DFT results

At the r2SCAN level, a (100)-oriented Ga<sub>7</sub>CuGd<sub>8</sub>O<sub>24</sub> surface (P2<sub>1</sub>/c) shows a specific surface energy of 1.49 J/m2.
At the HSE06 level, Mg<sub>3</sub>Rb<sub>9</sub>H<sub>14</sub>F (I4/mcm) shows a bandgap calculated with spin–orbit coupling (SOC) of 4.10 eV.
At the r2SCAN level, Pt<sub>4</sub>Mg<sub>2</sub>As (P4/mmm) shows a magnetic moment of 0.00 μ_B/atom.
According to r2SCAN+D4, SbAsO<sub>4</sub> (P2<sub>1</sub>/m) has a magnetic moment of 0.00 μ_B/atom.